RbFe2TaO6 (Imm2)
functional: PBE+U
formation energy: -2.26 eV per atom

Nb3VN4 (P-6m2)
functional: PBE
formation energy: -1.13 eV per atom

HfSiCSn (R3m)
functional: r2SCAN+rVV10
formation energy: 0.22 eV per atom

Sr2NbZrS2O4 (I4/m)
functional: LDA
formation energy: -2.80 eV per atom

Sr2ZrTiO6 (P4mm)
functional: WC
remark: doubtful: it includes the strain energy of another functional's geometry
formation energy: -3.27 eV per atom

CuNiCl4 (Cmmm)
functional: LAK
remark: doubtful: it includes the strain energy of another functional's geometry
formation energy: -0.95 eV per atom

BaPd2As2 (C2/m)
functional: RPBE
formation energy: -0.76 eV per atom

Hf2Sn3O10 (Cmmm)
functional: PBEsol
remark: doubtful: it includes the strain energy of another functional's geometry
formation energy: -2.35 eV per atom

NaMn2InTe4 (I-42m)
functional: PBEsol
remark: doubtful: it includes the strain energy of another functional's geometry
formation energy: -0.21 eV per atom

LiFeO2 (R3m)
functional: PBEsol
remark: not the ground state; doubtful: it includes the strain energy of another functional's geometry
formation energy: -1.48 eV per atom
observed: LiFeO2 (cubic, Fm-3m): formation enthalpy -769 kJ/mol, or -1.993 eV/atom (298 K)

HfNbCN (P4/mmm)
functional: PBEsol
formation energy: -1.28 eV per atom

YAl5N6 (C2/m)
functional: PET-OMat-S (machine-learned potential)
formation energy: -1.19 eV per atom

GaAlSb2 (P3m1)
functional: PET-OMat-S (machine-learned potential)
formation energy: -0.14 eV per atom

In2GaAs3 (I-4m2)
functional: SevenNet-0 (machine-learned potential)
formation energy: -0.26 eV per atom

MnCu2 (Pnma)
functional: LDA
remark: doubtful: it includes the strain energy of another functional's geometry
formation energy: 0.30 eV per atom

Cd5HgSe6 (P3m1)
functional: PBEsol
formation energy: -0.50 eV per atom

BaPbSn2O6 (Cm)
functional: r2SCAN
formation energy: -2.01 eV per atom

MgY2O4 (I4/mmm)
functional: LAK
remark: doubtful: it includes the strain energy of another functional's geometry
formation energy: -3.45 eV per atom

TaCr6Sn2Ge4 (P6/mmm)
functional: PBE
formation energy: 0.06 eV per atom

SnGe2SeTe2 (P3m1)
functional: rev-vdW-DF2
formation energy: -0.22 eV per atom

In2AlSbAs2 (Imm2)
functional: r2SCAN+D3(BJ)-ATM+SOC
remark: doubtful: it includes the strain energy of another functional's geometry
formation energy: -0.33 eV per atom

Co4NiSi10 (C2/m)
functional: optB88-vdW
formation energy: -0.37 eV per atom

NbTi3Si4 (Pm)
functional: LDA
formation energy: -0.83 eV per atom

NbPtTe4 (P2/m)
functional: r2SCAN+D3(BJ)
formation energy: -0.33 eV per atom

LaCuOS (P4/nmm)
functional: MACE-MPA-0 (machine-learned potential)
formation energy: -2.13 eV per atom

Y3Sc4N7 (Cm)
functional: PET-OMAD-S (machine-learned potential)
formation energy: -1.95 eV per atom

MgZn4CoO6 (P3m1)
functional: PBE
remark: not the ground state
formation energy: -1.48 eV per atom

MoRu (P-3m1)
functional: r2SCAN
formation energy: 0.20 eV per atom

Si2As3PO14 (P1)
functional: PBEsol
formation energy: -1.77 eV per atom

BaAl2ZrO6 (P21/m)
functional: MACE-MPA-0 (machine-learned potential)
formation energy: -2.99 eV per atom

TiNiSi2 (P4/mmm)
functional: r2SCAN
remark: doubtful: it includes the strain energy of another functional's geometry
formation energy: -0.48 eV per atom

ZrSn2SSe5 (P3m1)
functional: LDA
remark: doubtful: it includes the strain energy of another functional's geometry
formation energy: -0.72 eV per atom